{"formula": "tetragonal Nb8CuAg3", "sg": "I4mm", "xc": "GGA-PBEsol", "volume [Å^3/atom]": 17}
{"formula": "Au3PtGa4", "sg": "P4/mmm", "xc": "HSE06 hybrid DFT", "theoretical E_gap [eV]": 0.0}
{"formula": "orthorhombic Sc3GaO", "sg": "Pmmm", "xc": "HISS", "average DOS within approximately ±0.2 eV of the Fermi level [states/eV per atom]": 0.376}
{"formula": "hexagonal TiVInC", "sg": "P6_3mc", "xc": "GGA-PBEsol", "average DOS within approximately ±0.2 eV of the Fermi level [states/eV per atom]": 0.610, "Voigt–Reuss–Hill shear modulus [GPa]": 95.30, "Hill Young's modulus EH [GPa]": 233.4, "elastic stiffness coefficient c11 [GPa]": 254.0, "elastic stiffness coefficient c12 [GPa]": 49.56, "elastic stiffness coefficient c13 [GPa]": 102.8}